HSE gives the boron-carbon pair (B_Si–C_i) in 4H-carborundum (4H polytype, charge 0, spin 1/2, on the hexagonal site of Si, about Cs symmetry, nucleus: C with 1 C at 1.52 Å and 3 Si at 1.84 to 1.94 Å, 1.52 Å from the atom with the most spin) a principal ¹³C hyperfine coupling constant of smallest magnitude of -22.8 MHz, a middle principal component of the carbon-13 HFC tensor (ordered by magnitude) of -23.9 MHz, a largest-magnitude principal component of the carbon-13 HFC tensor of -26.2 MHz and a part of the ¹³C hyperfine constant a_iso due to core-electron spin polarization of 2.55 MHz.
HSE gives a substitutional oxygen dopant (OC) in diamond (carbon) (charge -1, spin 1/2, about Cs symmetry, nucleus: C with 3 C at 1.46 to 1.48 Å, 2.94 Å from the atom with the most spin) a principal ¹³C hyperfine coupling constant of smallest magnitude of 51.1 MHz, a middle principal component of the carbon-13 HFC tensor (ordered by magnitude) of 51.2 MHz, a largest-magnitude principal component of the carbon-13 HFC tensor of 120 MHz and a part of the ¹³C hyperfine constant a_iso due to core-electron spin polarization of -26.2 MHz.